Calculated properties

crystal & symmetry & case & theory & remark & result \\
\hline
Li$_2$TeIBr$_5$ & Cm & -2% uniaxial strain along [100] & r²SCAN+D4 & - & calculated band gap 2.41 eV \\
N$_2$H$_8$AtCl & F$\bar{4}$3m & at 1.5 GPa & DD-RSH-CAM & - & calculated smallest direct gap 6.224 eV \\
Rb$_4$HCl$_2$Br & P2/m & +1% uniaxial strain along [100] & GW (G₀W₀@HSE06) & - & calculated band gap 6.30 eV \\
Ni$_7$Ir & Fm$\bar{3}$m & - & DFT (r2SCAN) & - & volume 11.1 Å³/atom \\
Ca3MgSc2Ag6 & I4mm & - & r²SCAN+D3(BJ)-ATM & - & density of states within about 0.4 eV of the Fermi level 0.613 states/eV per atom; energy of mixing from Ca2ScAg3 and Mg2ScAg3 in the P4/mmm structure 11.10 meV/atom \\
Pb4CdSTe4 & R3m & - & PET-OMat-S (machine-learned potential) & without LO-TO splitting & highest zone-center phonon 181 cm-1 \\
Ga$_2$CuV & P4/mmm & - & hybrid DFT (HSE06) & - & volume 13.5 Å³/atom \\
Al$_4$GeSb$_2$Te & I$\bar{4}$2m & - & DFT (LDA) & - & formation energy -0.20 eV/atom \\
AlGa$_4$In$_2$P$_7$ & Imm2 & - & DFT (r2SCAN) & - & volume 21.8 Å³/atom \\
InPdZrLi & F$\bar{4}$3m & - & SCAN & - & volume 17.0 Å³/atom \\
GeSi$_5$ & P3m1 & -0.75% biaxial strain in the (0001) plane & GFN1-xTB (tight binding) & - & volume 22.1 Å³/atom \\
PdPtMg$_2$ & Cmmm & - & PET-MAD-S 1.6 (machine-learned potential) & - & shear modulus (Hill average) 32.06 GPa; Young's modulus (Hill average) 87.05 GPa; Poisson's ratio (Hill average) 0.358; longitudinal speed of sound in a polycrystal 3.938 km/s; transverse speed of sound in a polycrystal 1.853 km/s; elastic Debye temperature 248.7 K \\